Computed values

* one Br atom on free-standing monolayer 1H-WS2 with one S vacancy in the upper face, where it lands from below: rev-vdW-DF2 on r²SCAN+rVV10 geometries net spin moment 1 μB